First-principles data

## rearranged form of amorphous HfO2 with F, then modified (O replaced by 2 F: 0.8 per nm²), recoil ejection of HfF from the surface, outward normal kick, whole HfF moiety, anchored by 2 Hf-O and 5 Hf-F bonds, Hf 1.77 Å below the highest atom, 1.19 nm² cell, 0 K
HSE06 on r2SCAN geometries results
remark: not checked against measurements; a learned potential made the glass
energy required to fully detach neutral HfF without re-optimisation of either fragment: 21.31 eV